Q: What does r²SCAN and HSE06 give for CaCu2F6 (C2/m)?
A: The highest polar longitudinal frequency is 592 cm-1.

Q: What does r²SCAN give for BaCa₂Y₆O₁₂ (P6̄)?
A: The highest polar longitudinal frequency is 633 cm-1.

Task: estimate the r²SCAN result for Pb₃Zr₂TiO₉ (P3m1).
Answer: highest polar longitudinal frequency 794 cm-1

Task: estimate the r²SCAN and r²SCAN+rVV10 result for lithium bisulfate (LiHSO₄) (P2₁/c).
Answer: highest polar longitudinal frequency 3068 cm-1

Q: What does r²SCAN and r²SCAN+rVV10 give for Ba₂Ag₂HfSe₅ (C2/m)?
A: The highest polar longitudinal frequency is 211 cm-1.

Task: estimate the r²SCAN and r²SCAN+rVV10 result for LaMg₃Sb₃ (R3̄).
Answer: highest polar longitudinal frequency 266 cm-1

Task: estimate the r²SCAN and r²SCAN+rVV10 result for K4CdAs2 (R-3m).
Answer: highest polar longitudinal frequency 276 cm-1

Task: estimate the r²SCAN and r²SCAN+rVV10 result for RbDyS₂ (R3̄m).
Answer: highest polar longitudinal frequency 297 cm-1

Task: estimate the r²SCAN result for Y₂Si₃O₃N₄ melilite.
Answer: highest polar longitudinal frequency 1065 cm-1

Q: What does r²SCAN+U+rVV10 and HSE06 give for Mn(PF6)2 (P-1)?
A: The highest polar longitudinal frequency is 977 cm-1.

Q: What does r²SCAN and HSE06 give for MnTiS₃ (R3̄)?
A: The highest polar longitudinal frequency is 403 cm-1.

Task: estimate the r²SCAN result for La₂SiO₄(CO₃) (P1̄).
Answer: highest polar longitudinal frequency 1527 cm-1

Task: estimate the r²SCAN and r²SCAN+rVV10 result for ordered Mg₀.₂Cd₀.₈Te (R3m).
Answer: highest polar longitudinal frequency 277 cm-1

Q: What does r²SCAN+U and HSE06 give for YCrSeO6 (P-31c)?
A: The highest polar longitudinal frequency is 759 cm-1.

Q: What does GGA-PBEsol give for La2YB10O19 (C2)?
A: The highest polar longitudinal frequency is 1472 cm-1.

Task: estimate the r²SCAN and r²SCAN+rVV10 result for Ba₃P₄ (Fdd2).
Answer: highest polar longitudinal frequency 406 cm-1

Q: What does r²SCAN and r²SCAN+rVV10 give for K₄PdP₂S₈ (P1̄)?
A: The highest polar longitudinal frequency is 625 cm-1.

Task: estimate the r²SCAN+U and HSE06 result for Ba₂Mn₂O₅ (Pbam).
Answer: highest polar longitudinal frequency 678 cm-1

Q: What does r²SCAN give for HfTa(PO₄)₃ (R3c)?
A: The highest polar longitudinal frequency is 1273 cm-1.

Q: What does r²SCAN+U and HSE06 give for potassium cobalt formate (KCo(HCO₂)₃) (P6₃22)?
A: The highest polar longitudinal frequency is 3033 cm-1.

Task: estimate the r²SCAN and r²SCAN+rVV10 result for diantimony trisulfide (Sb₂S₃) (C2/m).
Answer: highest polar longitudinal frequency 352 cm-1

Q: What does r²SCAN give for LiAuF4 (C2/c)?
A: The highest polar longitudinal frequency is 642 cm-1.

Task: estimate the r²SCAN and HSE06 result for NaOsO3 (Pnma).
Answer: highest polar longitudinal frequency 829 cm-1

Task: estimate the r²SCAN result for dimagnesium silicate (Mg₂SiO₄) (I4̄2d).
Answer: highest polar longitudinal frequency 1025 cm-1

Q: What does r²SCAN give for CaLaNS (R3m)?
A: The highest polar longitudinal frequency is 469 cm-1.

Q: What does r²SCAN and r²SCAN+rVV10 give for indium sesquitelluride (In₂Te₃) (Cc)?
A: The highest polar longitudinal frequency is 197 cm-1.

Task: estimate the PBEsol+U result for CuMnPdO₄ (Imma).
Answer: highest polar longitudinal frequency 579 cm-1

Q: What does r²SCAN give for spinel magnesium gallium oxide?
A: The highest polar longitudinal frequency is 709 cm-1.

Task: estimate the r²SCAN result for SbO(PO₄) (C2/c).
Answer: highest polar longitudinal frequency 1201 cm-1

Task: estimate the r²SCAN and HSE06 result for GdBi₂O₄Br (P4/mmm).
Answer: highest polar longitudinal frequency 532 cm-1

Q: What does r²SCAN and r²SCAN+rVV10 give for lutetium orthothiophosphate (LuPS₄) (P2₁/c)?
A: The highest polar longitudinal frequency is 639 cm-1.

Q: What does r²SCAN give for Au2O3 (Fdd2)?
A: The highest polar longitudinal frequency is 657 cm-1.